Calculated properties

compound; space group; system; method; remark; result
Ti2V3Fe; R-3m; W at the Ti position, 1 in 8; SG4; -; mean density of states in a window of roughly ±0.4 eV centred on E_F 0.837 states/eV per atom
Ti2Pt2In; P4/mbm; (100) surface, 7.4 Å film; PET-MAD-S 1.6 (machine-learned potential); -; surface energy σ 1.9 J/m^2
(010)-oriented V4W5 surface; C2/m; 4.3 Å film; DFT-HSE06; -; calculated band gap E_g 0.0 eV
NbRuIr2; P4/mmm; -; DFT-r2SCAN; -; "lattice constant a 3.881 angstrom; cell parameter along the c axis 3.905 angstrom"
C14 TaCo2; P6_3/mmc; Hf at the Co position (site 1 of 2), 1 in 24; DFT-PBEsol; doubtful: two programs disagree under PBEsol; total magnetic moment per cell 5.08 Bohr magnetons
Sn2PtS4Se2; Cm; nanosheet, 1 layer; HISS; -; calculated band gap E_g 2.3 eV
(100)-oriented MgCd4S5 surface; I-4m2; 6.2 Å film; mBEEF; -; ionisation energy 6.3 eV
V2MoMn; -; (110) film, about 8 Å thick, with Fe for the outermost Mn; DFT-PBEsol; -; net magnetization 0.1 μB per atom
MgZnO2; P-6m2; -; SCAN; -; atomic volume 11 A^3/atom
(010)-oriented ScCoTiSi2 surface; C2/m; 3.9 Å film; r2SCAN+rVV10; -; mean density of states in a window of roughly ±0.2 eV centred on E_F 0.968 states/eV per atom
CrPt6Au; P4/mmm; neutral Cr-on-Pt antisite (next to 4 Cr and 8 Pt), 32-atom cell; r2SCAN+rVV10; doubtful; total magnetic moment per cell 13.31 Bohr magnetons
MgHf4InN2; P-6m2; neutral N vacancy, 32-atom cell, from the pure elements; DFT-PBEsol; -; formation enthalpy 4.4 eV
Sr2CaO3; Fddd; Na substituting for Ca, 1 in 4; DFT-PBEsol; doubtful: the moment doesn't fit the electron count, so bands are partly filled on this k-mesh; "total magnetic moment per cell 0.864 Bohr magnetons; maximum spin magnetic moment on a single atom 0.097 Bohr magnetons"
(11-20)-oriented TaW2MoP4 surface; P-6m2; 6.5 Å film; DFT-r2SCAN; -; work function Φ 4.5 eV
TiNbVIr; F-43m; -; DFT-r2SCAN; -; atomic volume 15 A^3/atom
Mo4S2Se5Te; Pm; neutral Se antisite on the S site (site 2 of 2), 24-atom cell, from the pure elements; rVV10; -; formation enthalpy 0.5 eV